DFT results

[DFT-HSE06] rhombohedral Fe1 Nb2 V3 (space group R-3m), ε_biax = -3% in the (0001) plane: volume = 14 Å³/atom
[HSEsol+SOC] tetragonal Ag2 Ca1 Cu2 (space group I4/mmm): computed band gap = 0.0 eV
[DFT-r2SCAN] monoclinic Au3 Br6 Cs1 K2 (space group C2/m): lattice constant a = 9.367 Å, lattice constant b = 16.21 Å, density = 3.679 g/cm³, mean distance to the nearest neighbour = 2.657 Å, β of the conventional cell = 112.0 °
[DFT-HSE06] triclinic Hg2 S3 Se1 Si1 (space group P1): computed band gap = 2.0 eV